Calculated properties

At the RPBE at r²SCAN's lattice level, the H-vacancy pair (Hᵢ–V(Si)) in zincblende SiGe (F4̄3m) (C_3v configuration, +1 charge state, in the ordered alloy) (remark: the cell may be too small) shows a d(H–Ge) at the defect (64-atom host supercell, 1 k-point) of 1.551 Å.